Calculated properties

Crystal	Symmetry	System	Method	Remark	Result
IrAl₃(112̄0)	R3̄m	5.8 Å film	SevenNet-l3i5 (machine-learned potential)	-	surface energy γ 1.23 J/m^2
LaYAl₂O₆	Imm2	Cd_Al center, 1 in 8	DFT (r2SCAN)	-	total spin magnetic moment of the cell 1 μ_B; largest local spin magnetic moment μ_spin 0.120 μ_B
ordered ZnS₀.₆Se₀.₄(112̄0)	R3m	5.7 Å film	DFT-PBE	-	calculated E_g (direct) 2.522 eV
MnP	-	(001) film, about 9 Å thick, with As for the outermost P	DFT-PBE	-	electron work function 4.80 eV
ScBiO₂Se	Cmcm	-	DFT (r2SCAN)	-	harmonic average of the effective mass of holes over crystal directions 0.500 m_e; highest zone-center phonon frequency of the computed cell 612.9 cm-1
Ga₂Al₃P₄As(010)	Cm	3.9 Å film	DFT-PBEsol	-	E_vac − E_CBM 3.84 eV
W2S3Se	P-6m2	-	PBE+D3(BJ)	-	length of lattice vector a 3.184 angstrom; unit cell dimension c 24.59 angstrom
InGa₃Te₂Se₂	P3m1	Pb_Ga center (site 2 of 3), 1 in 12	PBE+D3(BJ)	-	length of lattice vector a 4.043 angstrom; unit cell dimension c 16.36 angstrom; average bond length at the dopant site (4 nearest neighbors) 2.814 angstrom; volume change per atom 2.298 %
In₃Al₂P₄Sb(010)	Cm	6.2 Å film	DFT-PBE	doubtful: it includes the strain energy of another functional's geometry	surface energy γ 0.61 J/m^2
WNbO4	Cmmm	(010) surface, 7.0 Å film	DFT-PBEsol	-	surface energy γ 1.15 J/m^2
SnPbI₄	P2/m	-	PBE+D3(BJ)	-	average high-frequency dielectric constant 6.642; mean long-wavelength refractive index 2.577
rhombohedral MoSe₂	-	isolated sheet, 1 layer	SCAN	-	E_vac − E_CBM 4.03 eV